Within r²SCAN+rVV10, tetragonal KMnF3 (No. 140) is found to have a density ρ of 3.50 g cm⁻³, an E_hull (compound itself excluded from the hull) of -25 meV per atom and an E_coh of 4.44 eV atom⁻¹. As measured, KMnF3 (cubic perovskite, Pm-3m) has a density of 3.409 g/cm³ (298 K, X-ray density).
Within r²SCAN+rVV10, NbRu3C (Pm-3m) is found to have a density ρ of 10.43 g cm⁻³, an E_hull (compound itself excluded from the hull) of 215 meV per atom, an E_coh of 6.96 eV atom⁻¹ and a DOS at E_F of 0.69 per eV per atom.
Within r2SCAN, monoclinic Na4ReN3 (No. 9) is found to have a volume of 16.3 A^3/atom.
cubic Fe11Rh2Pt3 (No. 221) was studied in r2SCAN, where its calculated E_gap equals 0.00 eV.
Within r²SCAN fit to orders, Monte Carlo, TcClF3 (P-4n2) (transition: Néel) is found to have a T_N (fit to magnetic configurations) of 103 K.
Within r2SCAN, tetragonal Fe4B (No. 127) is found to have a formation energy of -0.05 eV atom⁻¹.
Within HSE06, cubic Rb2NaTlF6 (No. 225) is found to have a calculated E_gap of 5.70 eV.
hexagonal LaRu3B2 (No. 191) (compare: mixture) was studied in RPBE against the same mixture, where its RPBE formation energy with respect to the mixture of competing phases equals 42 meV per atom.
Within r2SCAN, orthorhombic CrU2N3 (No. 71) (NSP calculation) is found to have a formation energy of -1.22 eV atom⁻¹.
hexagonal TlScSe2 (No. 194) was studied in r²SCAN+rVV10, where its total magnetic moment per atom equals 0.00 μ_B/atom.
tetragonal Ba2OSe (No. 129) was studied in r²SCAN+rVV10, where its formation energy equals -2.58 eV atom⁻¹.
Within HSE06, RaO (Fm-3m) is found to have a calculated E_gap of 3.07 eV.
Within r2SCAN, rhombohedral Lu2C (No. 166) is found to have a volume of 20.6 A^3/atom.
triclinic Tl2CuBeF6 (No. 2) was studied in r2SCAN, where its volume equals 15.4 A^3/atom.
tetragonal Ca2Cu3O4Cl2 (No. 139) was studied in r2SCAN, where its volume equals 15.8 A^3/atom.
Within r²SCAN+rVV10, rhombohedral HgGeF6 (No. 148) is found to have a total magnetic moment per atom of 0.00 μ_B/atom.